DFT results

According to PBEsol ΔSCF on r2SCAN geometries, the Ta_Hf-V_O associate in HfZrO4 [Pc] (polar orthorhombic phase, Hf and Zr in alternate (001) planes, charge +3, on the O site with 2 Hf at 2.13 to 2.25 Å and 2 Zr at 2.13 to 2.26 Å, atom: Zr with 6 O at 2.02 to 2.24 Å, 2.3 Å from the defect) (remark: such values missed their lab check, which had only other elements) has a Zr 3d core-level shift (CLS) referenced to the ideal bulk crystal of 0.41 eV.
At the PBEsol ΔSCF on r2SCAN geometries level, the F_O-La_Zr associate in m-ZrO2 (charge 0, on the O site with 3 Zr at 2.05 to 2.16 Å, atom: Zr with 6 O at 2.06 to 2.18 Å and 1 F at 2.19 Å, 2.2 Å from the defect) (remark: such values missed their lab check, which had only other elements) shows a Zr 3d core-level shift (CLS) referenced to the ideal bulk crystal of 0.28 eV.
At the HSE06 ΔSCF level, a Zr atom (bonded to 6 O at 2.04 to 2.24 Å; 3.6 Å from the defect's centre; 3.6 Å into the amorphous ZrO2 from the interface) at an O vacancy (charge 0; 4.2 Å into the amorphous ZrO2 from the interface) in a stack of a-ZrO2/a-Al2O3 stack (remark: atoms' shifts narrowly missed their lab check; one small model of the interface; includes a wider rearrangement of the stack) shows an EB − ⟨EB⟩ for Zr 3d (average taken inside the amorphous ZrO2 without the defect) of -0.64 eV.
At the PBEsol ΔSCF on HSE06 geometries level, a Zr atom (bonded to 6 O at 1.99 to 2.61 Å and 1 Cl at 3.13 Å; bonded to the added Cl; 1.5 Å into the orthorhombic Hf0.5Zr0.5O2 from the interface) at an O vacancy with added Cl (charge +3; 0.5 Å into the amorphous SiO2 from the interface) in a stack of o-phase Hf0.5Zr0.5O2(100) on an amorphous SiO2 layer (remark: atoms' shifts narrowly missed their lab check; one small model of the interface; the alloy is an ordered stand-in; a final state kept from drawing electrons into an empty level) shows a Zr 3d core-level binding energy shift, referenced to the mean line inside orthorhombic Hf0.5Zr0.5O2 without the defect of 0.91 eV, an initial-state component of the Zr 3d BE shift with respect to the mean line in undefected orthorhombic Hf0.5Zr0.5O2 of 0.87 eV and a final-state (screening) component of the Zr 3d binding-energy shift with respect to the mean peak position inside the orthorhombic Hf0.5Zr0.5O2 without the defect of 0.04 eV.